Simulation summary

| formula | space group | case | theory | remark | result |
|---|---|---|---|---|---|
| WMoS₂Se₂ | P3m1 | +1% isotropic strain within the (0001) plane | GFN1-xTB (tight binding) | - | cell volume per atom 18.6 Å³ per atom |
| WTiRu2O8 | P2/m | -0.75% uniaxial strain along [001] | r2SCAN meta-GGA | - | cell volume per atom 10.7 Å³ per atom |
| TiGe | Fm-3m | - | GGA-PBE | - | density of states N(E) averaged over approximately E_F ± 0.2 eV 0.320 states/eV per atom; mean magnitude of the group velocity on the Fermi surface 3.497 10⁵ m/s |
| CuVS₂ | P-3m1 | - | GGA-PBE | not the ground state | cell volume per atom 15.2 Å³ per atom |